First-principles data

NaSbO2 in C2/c was studied in r2SCAN+SOC, where its magnitude of the valence-band spin splitting equals 0.00 meV, its linear-in-k valence-band spin-splitting parameter equals 0.00 eV Å, its spin-orbit-induced spin splitting in the conduction band equals 0.00 meV and its spin-splitting coefficient α for conduction electrons equals 0.00 eV Å.